1. Ge at the symmetric [1-100] tilt grain boundary with (11-24) boundary plane in hcp Ru, substituting for Ru 2.6 Å from the boundary plane, one solute atom per 0.65 nm²: r²SCAN (remark: this method missed its lab check) solute segregation energy, referenced to a substitutional site in bulk Ru (negative values favour segregation) 0.03 eV